A C–Ge defect pair (CO–GeZr) in monoclinic zirconia (ground-state structure at each charge state q) was studied in HSE06 (remark: not checked against measurements), where its lowest principal elastic dipole moment at charge +4 and EF = Ev (positive sign: defect expands the lattice) equals 0.3 eV, its middle principal elastic dipole moment at charge +4, Fermi level at VBM (sign convention: positive expands the crystal) equals 11.0 eV and its largest eigenvalue of the defect force-dipole tensor at charge +4, with the Fermi level at the valence band edge (positive when the defect expands the lattice) equals 24.5 eV.

A W–F defect pair (W_In–Fᵢ) in IGZO (#10) (with an ordered cation distribution, In sublattice site surrounded by 6 O at 2.19 Å on average, net spin moment 0 μB when the charge is +2 and 1 μB when it is +1, in a metastable geometry when it is +1) was studied in r2SCAN (remark: this method missed its lab check), where its E(2+/1+) - E_VBM equals 1.53 eV and its E_CBM - E(2+/1+) equals 0.26 eV.

Within HSE06-D3(BJ)//r2SCAN+rVV10 with a ωB97M-V cluster correction, the etch step (*O)3Si(OH) + H2O(g) + H2O(g) → (*O)2Si(OH)2 + *OH + H2O(g) (H2O breaking the Si-O back bond, with a second H2O as the proton's relay) on (101) face of α-cristobalite SiO₂ carrying 4.9 NH₂ per nm² (simulation cell of 1.63 nm²) (remark: not checked against measurements; the surface is metastable, as it has a lower form) is found to have a total adsorption energy of the two co-adsorbed reactants (negative for exothermic adsorption) of -1.11 eV, an overall reaction energy (isolated reactants to isolated products) of 0.58 eV and a reaction energy ΔEr (free reactants to adsorbed products, desorption excluded) of 0.17 eV.

Within PBEsol on HSE06 geometries, interstitial H (charge +1; 1.7 Å into the amorphous GeO2 from the interface; nearest its centre are H at 0.0 Å, O at 1.0 Å and O at 1.7 Å) in a stack of GeO₂ film on the Ge(001) substrate (remark: atoms' shifts narrowly missed their lab check; one small model of the interface) is found to have a change in initial-state O 1s binding energy caused by the defect at one atom 1.0 Å from its centre of 2.13 eV, a change in initial-state O 1s binding energy caused by the defect at one atom 1.7 Å from its centre of 0.86 eV, a change in initial-state Ge 2p binding energy caused by the defect at one atom 2.3 Å from its centre of 1.07 eV, a change in initial-state Ge 2p binding energy caused by the defect at one atom 2.5 Å from its centre of 0.79 eV, a change in initial-state O 1s binding energy caused by the defect at one atom 2.7 Å from its centre of 0.64 eV and a change in initial-state O 1s binding energy caused by the defect at one atom 3.0 Å from its centre of 0.67 eV.

Within a mean-field microkinetic model on r2SCAN+rVV10//rev-vdW-DF2 (worse than guessing on published processes), thermal ALD, Ni(iPr-dad)2 → O₂ → NH₃, Ni on Ni(111) (doses: 10 Pa for 2 s then 100 Pa for 10 s then 100 Pa for 10 s, with 5 s purges, iPr-dad: 1,4-diisopropyl-1,4-diazabutadiene) (remark: this model missed its lab check; the model has no sink for the precursor's carbon, so any that stays limits growth; no sign that the precursor is stable; saturation is unsure, as dense layers rebuild the surface) is found to have an atomic layer deposition window, upper temperature (scanned 50–400 °C) of 400 °C.

Within r2SCAN, TiN (Fm-3m) (in shear on (111) along [1-10], other stresses relaxed) (remark: this method missed its lab check; in r2SCAN an instability sets in before the peak) is found to have a theoretical shear strength at the first true-stress peak of 34.6 GPa and a τ_ideal/G of 0.155.

Si substituting for Cu at the Σ5 (310)[001] symmetric tilt grain boundary in fcc Cu (one Si atom per 0.20 nm² of boundary, pulled along its normal at 0 K with the lateral lattice held, 40-site bicrystal 3.6 Å across at its narrowest with boundaries 12 Å apart, strain counted from the clean bicrystal's length) was studied in r2SCAN, where its Cu–Cu distance across the most strained bond at the point of maximum stress equals 4.18 Å, its largest empty-sphere radius at the maximum stress, measured to nuclear centers equals 2.2 Å and its maximum sideways shift between adjacent atoms at the stress peak equals 0.7 Å.

Within HSE06 on r2SCAN geometries, an O atom (neighbours Zn at 1.97 Å (which has 3 O), Zn at 1.99 Å (4 O), In at 2.12 Å (6 O), Zn at 2.15 Å (4 O); H at 2.24 Å; 2.04 Å from the defect) at an O vacancy with one H 4.2 Å away (charge -1; as H on metal; the missing O was bonded to 4 Zn; the metals nearest to the vacant site are Zn at 1.5 Å, Zn at 1.7 Å, In at 2.1 Å, Zn at 2.7 Å and Zn at 3.3 Å) in In-Ga-Zn oxide (amorphous, 1:1:4 metal atomic ratio) (remark: such values missed their lab check; a learned potential made the glass; it may ionize in a larger cell; metals trap two of the electrons, and in HSE06 such forms are almost never as stable as charge +1) is found to have an electric quadrupole coupling constant C_Q of the O-17 nucleus of 2.04 MHz and an electric-field-gradient (EFG) asymmetry η of 0.71.

the reaction CH2CCHC* → CH2C* + CHC* on Al-terminated Ni2Al3(10-11) was studied in rev-vdW-DF2 (remark: this method missed its lab check), where its barrier height from the adsorbed reactant to the transition state equals 1.65 eV.

Within r2SCAN+rVV10, the reaction Si-C + CH3OH → Si-OCH3 + H-C of one molecule with one Si-C bond in Si₄₀O₄₀N₁₈C₁₀H₁₄ model of amorphous SiOCN with 11 at.% hydrogen (average of 3 typical bonds) (remark: this method missed its lab check on reaction energies; the glass is a bond-switching model) is found to have a ΔEr with respect to the isolated gas molecule and the empty glass host (exothermic if < 0) of 0.74 eV.

Within HISS, H interstitial near the amorphous HfO₂/amorphous SiO₂ interface (amorphous HfO₂ layer, 0.8 Å away from interface 1, bonded to 1 oxygen when the charge is +1 and to 2 hafnium when it is -1, Fermi level at the top of the valence band of amorphous HfO₂, with respect to H₂ molecules) (remark: one site in one model; the H stays a proton, with its electrons on the stack's own atoms; not checked against measurements) is found to have an E_f (q = 0) of 1.93 eV.

A vacancy–H defect pair (Va_Ga–Hᵢ) in zinc blende gallium arsenide (total spin moment of 2 μB in the 0 charge state and 1 μB in the -1 charge state) was studied in HSE06 (remark: the spin is unsure), where its E(0/1-) - E_VBM equals 0.16 eV and its E_CBM - E(0/1-) equals 1.20 eV.

an unsupported (100) nanosheet comprising 6 cationic layers of orthorhombic Pca21-Hf₀.₅Zr₀.₅O₂ (P ∥ c, alternating Hf/Zr planes, 1×2 supercell, unpassivated, 1 Be_Hf + 1 V_O per 51 Å² cell, dopants in the topmost cation layer of the face with the lower pre-doping vacuum level) was studied in r2SCAN+rVV10 (remark: not checked against measurements), where its average effective coordination number of Be equals 3.4, its mean beryllium bond length ⟨d⟩ equals 1.648 Å, its average Bader charge of Be equals 1.74 e, its shortest Be–vacancy distance d(Be–V_O) equals 3.18 Å and its bond-vector change averaged over bonds far from the dopants equals 0.01 Å.

Within rev-vdW-DF2//r2SCAN+rVV10, the ligand transfer F* + Sn(acac)2 → acac* + SnF(acac), which hands acac to the added Zn atom (originally bonded to 5 F) on ZnF₂(110) with one added ZnF₂ unit (surface area of 1.65 nm² per cell) (remark: not checked against measurements) is found to have an energy of the deepest minimum found relative to the separated reactants of -2.67 eV and a reaction energy from the most strongly bound state found to the separated products of 1.58 eV.

Within HSE06, a substitutional Mo atom (MoC) in carbon (#227) (charge +1, spin 1/2, about C2v symmetry, nucleus: C with 4 C at 1.50 to 1.56 Å, 2.63 Å from the atom with the most spin, mean of 4 alike) is found to have a ¹³C Fermi contact term a of 25.5 MHz, a ¹³C anisotropic hyperfine parameter b (A∥ = a + 2b) of 2.22 MHz, a Voronoi spin population of the atom of 0.016 electrons, a s-projected spin magnetization within the atom's PAW sphere of 0.004 electrons and a spin-up minus spin-down p occupation in the atom's PAW sphere of 0.009 electrons.

The recoil ejection of MoH2 from the surface of (110)-oriented molybdenum with 28.6 × 10¹⁴ hydrogen atoms/cm² added to its bare surface (kick along the outward normal to the group MoH2 as a whole, which has 6 Mo-Mo and 5 Mo-H bonds to the surface and whose Mo lies 1.59 Å below the highest atom, 0.84 nm² cell at 0 K, one trajectory after a recoil of 6.639 eV, the departing fragment being the kicked atoms with any ligands that hung on them, less any that have broken away) was studied in r2SCAN molecular dynamics, where its peak restoring force F_max on the ejecting fragment equals 3.21 eV/Å and its Δz at F_max for the departing fragment equals 1.35 Å.

the gas-phase exchange Mo(CH2CHCH2)Cp(CO)2 + BCl₃ = MoCpCl(CO)2 + BCl₂CH₂CHCH₂ was studied in PBE0-D3(BJ)//ωB97X-D3(BJ) (remark: not checked against measurements), where its enthalpy of the singlet transition state for step 2 of 2 relative to the separated reactants at 298 K equals 40.4 kJ mol⁻¹.

Within PBEsol, W diffusion along the Σ3 (112)[1-10] symmetric tilt grain boundary in fcc Rh (remark: the same calculation in r2SCAN missed its lab check) is found to have a migration energy of the W–vacancy pair on Rh sites along [11̄0] of 1.41 eV, a migration energy of the W–vacancy pair on Rh sites along [111̄] of 1.50 eV, an Em of the W interstitial/interstitialcy along [11̄0] of 0.76 eV and an Em of the W interstitial/interstitialcy along [111̄] of 0.76 eV.

The band of the antisymmetric N-H stretch of NH2 bonded to Hf and Si (one mode per cell) at the reacting site after the step N-Hf(NH2)(NMe2)2* + NH3 → N-Hf(NH2)2(NMe2)* + HNMe2 (earlier: Hf(NMe2)4 binds at N-H and loses NMe2 as HNMe2, then NH3 replaces the grafted group's NMe2 with NH2, releasing HNMe2) on β-Si₃N₄(0001) covered with NH₂ (6.0 nm⁻²) and NH (6.0 nm⁻²) (in-plane cell area of 1.5 nm²) was studied in PBEsol (remark: another conformer than in r2SCAN+rVV10; the product may have lower forms), where its average interatomic distance in the bonds that stretch equals 1.026 Å.

An In atom (bonded to 6 O; 2.62 Å from the defect) at interstitial H (charge +1; as a hydroxyl; nearest metals Ga at 2.5 Å, In at 2.6 Å, In at 2.6 Å, In at 2.9 Å and In at 3.1 Å) in In-Ga-Zn oxide (amorphous, 5:1:3 metal atomic ratio) was studied in r2SCAN (remark: such values missed their lab check, which had only other elements; a learned potential made the glass), where its C_Q (e²qQ/h) of ¹¹⁵In equals -179 MHz and its electric-field-gradient (EFG) asymmetry η equals 0.81.

the gas-phase dissociative electron attachment e⁻ + AsH(NEtMe)2 → As(NEtMe)2 + H⁻ was studied in CCSD(T)//ωB97X-D3(BJ) (remark: not checked against measurements), where its thermochemical onset at 0 K equals 2.18 eV.

Within r2SCAN, polar orthorhombic (Pca21) Hf0.5Zr0.5O2 with Se on 1.56% of the anion sites (stress-free, one quasi-random Hf16Zr16O63Se cell) (remark: not checked against measurements) is found to have a tr(ε∞)/3 of 5.01.

Within HSE06+D3(BJ), interstitial O near the interface of amorphous Al2O3 on monolayer MoS2 (2.1 Å into the amorphous Al2O3 from interface 1, bonded to 1 Al + 1 O at charge +2, bonded to 2 Al + 1 H at charge -2) (remark: one site in one model; one charge is only metastable; the glass itself may hold the carrier; its depth differs with its charge; this method missed its lab check; includes rebonding) is found to have a ΔQ = (Σ mi ΔR_i²)^½ between charge states +1 and 0 of 13.3 amu^½ Å.

Within HISS, an O vacancy with added S near the interface of amorphous HfO2 on amorphous In2O3 (0.0 Å into the amorphous HfO2 from interface 1) (remark: one site in one model; the glass itself may hold the carrier; the defect moves or rebonds away from this site; includes a wider rearrangement of the stack; an unsure charge correction; its depth differs with its charge; the same calculation in HSE06 missed its lab check) is found to have a Fermi level above the amorphous In₂O₃ VBM at which charge states +6 and +4 have equal formation energy of 2.26 eV and a Fermi level above the amorphous In₂O₃ VBM at which charge states +4 and 0 have equal formation energy of 2.37 eV.